HSE06 gives a neutral Ag-on-Au antisite (site 3 of 3) in La2Au4AgGe3 in P-4m2 (30-atom cell) a N(E) within ~0.4 eV of EF of 0.345 states/eV per atom.